First-principles data

Compound  Space group  Case  Theory  Remark  Substitution energy [eV]
Ge2S3Se  #8  As replacing Se, site fraction 1/6  HSE06+D3(BJ)  doubtful: it includes the strain energy of another functional's geometry  1.55
SrRuRhP2  #119  Zr replacing Sr, site fraction 1/5  PET-MAD-S 1.6 (machine-learned potential)  -  2.30
ZrTiTe4  P2/m  Sc substituting for Zr, 1 in 4  DFT (LDA)  doubtful: it includes the strain energy of another functional's geometry  -0.41
HfZr3NbN5  #8  C replacing N (site 5 of 5), site fraction 1/15  DFT-r2SCAN  doubtful  1.02
LaScGeO5  #15  Y replacing La, site fraction 1/4  PET-OMat-S (machine-learned potential)  -  0.31
TiSi4TaC6  #156  Ga replacing Si (site 1 of 4), site fraction 1/16  DFT-PBEsol  -  1.35
B2 TiRu  -  Nb replacing Ti, site fraction 1/16  SevenNet-l3i5 (machine-learned potential)  -  1.29
Ta2Si  #140  Cu replacing Si, site fraction 1/8  WC  doubtful: it includes the strain energy of another functional's geometry  1.33